With r²SCAN+rVV10, we obtain for Mn_Ni (4-fold site) in tetragonal Y₂RuNi₃Si₄ [P4̄m2, no. 115] (1 out of 12) a ΔE_sub of 0.60 eV.
With BEEF-vdW, we obtain for Zn_Si in orthorhombic Ca₄Al₃Si [Pmm2, no. 25] (1 out of 4) a ΔE_sub of 0.59 eV.
Calculations on W_In in thortveitite-type In₂Si₂O₇ (1 out of 6) with GGA-PBEsol yield a ΔE_sub of 2.24 eV.
With GGA-PBEsol, we obtain for Zn substituting for Al in Ga3AlP2As2 [P-4m2] (1 in 4) a ΔE_sub of 1.13 eV.
Calculations on Rh substituting for Si (site 1 of 2) in B3Si [Imma] (1 in 8) with AM05 (remark: doubtful: it includes the strain energy of another functional's geometry) yield a ΔE_sub of 1.57 eV.
With rev-vdW-DF2, we obtain for Au_Ag in tetragonal Y₄Ag [I4/m, no. 87] (1 out of 5) (remark: doubtful: it includes the strain energy of another functional's geometry) a ΔE_sub of -1.21 eV.
Calculations on Sc_In (site 1 of 2) in InSb-IV [Cmcm, no. 63] (1 out of 12) with LDA (remark: doubtful: it includes the strain energy of another functional's geometry) yield a ΔE_sub of -1.42 eV.
With GGA-PBEsol, we obtain for Fe_Pd in a sheet of PdGeS₃ (1 out of 4) (remark: doubtful: a reported test of magnetic order or of stability may not show what is said of it) a ΔE_sub of -0.25 eV.